First-principles data

We ran DFT (PBEsol) on a neutral missing silicon atom in Sr3VSi2O8 (space group P-3m1, trigonal) (42-atom cell) and found that its total magnetic moment per cell is 5 μB and its maximum site-projected spin moment is 1.202 μB.
We ran DFT-LDA on arsenic-site chlorine in chalcopyrite ZnGeAs2 (1 in 16) and found that its total magnetic moment per cell is 0.006 μB and its maximum site-projected spin moment is 0.001 μB.
When lead-site gallium in BaPbHf2O6 (space group Amm2, orthorhombic) (1 in 4) is calculated with r2SCAN meta-GGA, the total magnetic moment per cell is 1 μB and the maximum site-projected spin moment is 0.221 μB.
When ruthenium-site osmium in pyrochlore Ca2Ru2O7 (1 in 8) is calculated with DFT (PBEsol) (remark: doubtful: two programs disagree under PBEsol), the total magnetic moment per cell is 0.438 μB and the maximum site-projected spin moment is 0.672 μB.